Computed values

BeCdSe$_2$ (space group Cm) ((010) in-plane biaxial strain of -2.25%) was studied in r2SCAN, where its static ε$_r$ equals 9.3. Fe$_6$SiGe$_2$ (space group P-62m) was studied in HSE06 (remark: doubtful: the run may have ended in a false, metastable or unconverged electronic or spin state; without LO-TO splitting), where its highest optical phonon frequency at Γ equals 357 cm^-1. Pb$_2$MgSSe$_2$ (space group Imm2) (ε_[100] = +0.75%, uniaxial) was studied in r2SCAN, where its elastic strain energy equals 0.336 meV per atom and its σ$_{uniaxial}$ (tensile > 0) equals 0.558 GPa. Within HSE06, ordered BaZr$_{0.5}$Ti$_{0.5}$N$_2$ (space group P4mm) ((001) in-plane biaxial strain of +2.4%) is found to have a lowest Γ-point phonon frequency excluding acoustic modes (imaginary reported as negative) of 77.07 cm^-1. Within PET-OMat-S (machine-learned potential), Ti$_2$Mo$_2$C$_3$ (space group C2/m) ((001) in-plane biaxial strain of +1.5%) (remark: without LO-TO splitting) is found to have a highest optical phonon frequency at Γ of 708 cm^-1. BiSb (space group R3m) was studied in MACE-MPA-0 (machine-learned potential), where its max. Γ phonon freq. (computed cell) equals 132.3 cm^-1 and its mixing energy relative to Bi and Sb in the R-3m structure equals -9.236 meV per atom. Within optB88-vdW, Ba2NF (space group R-3m) (+2.4% biaxial strain in the (0001) plane) is found to have a theoretical E$_g$^dir of 0.926 eV. Within HSE06, InGa2AlSb4 (space group I-4) is found to have a theoretical E$_g$^dir of 0.944 eV.